{"formula": "Mo5Nb2Ti", "sg": "I4/mmm", "xc": "LDA (VWN)", "density of states within about 0.4 eV of the Fermi level [states/eV per atom]": 0.812}